DFT results

penetration of atomic oxygen into the scandium-terminated (010) surface of ScSi, axes c < a < b, the most weakly bound atom of an adsorbed layer of 5.2 O atoms/nm² (3 per cell), with the others left on the surface, from its most stable site up to 2.15 Å deep to that 2.15 to 4.3 Å deep; rev-vdW-DF2 (remark: not checked against measurements; rough, as the saddle is mainly a motion of other atoms; the saddle leads to a state with a displaced host atom); zero-point correction to the barrier: -0.05 eV; rate prefactor (300 °C): 1.3e+13 s⁻¹